Computed values

Task: estimate the r2SCAN-L result for β-MgH2 (Pa-3) (element: H).
Answer: change of ¹H's mean shielding with volume -0.03 ppm per % and largest span of ¹H's shielding 0 ppm